bare W(110) versus methylated amorphous SiO2 (a model of SiOCH), with 2.8 Si-CH3 and 1.4 OH per nm², initial uptake of bis(ethylcyclopentadienyl)ruthenium after the inhibitor acetic acid (100 Pa; a layer with a one-molecule gap in each cell wherever it stays, which leaves SiOCH with none), precursor at 10 Pa | transition-state theory on rev-vdW-DF2//r2SCAN+rVV10 (no better than guessing on published processes) (remark: this method missed its lab check on sticking probabilities; first steps on ideal surfaces, not a film's selectivity; one patch of a glass that a learned potential made; the limits are for a further step that takes 1 s or no time; the slab may have a lower form; this approach missed its lab check on selectivity; uptake on SiOCH may be too high; uptake on W(110) is rough) | lower limit of log10 of the uptake-rate ratio W(110)/SiOCH at 150 °C -2.2 | upper estimate of log10 of the uptake rate on W(110) relative to SiOCH at 150 °C 0.7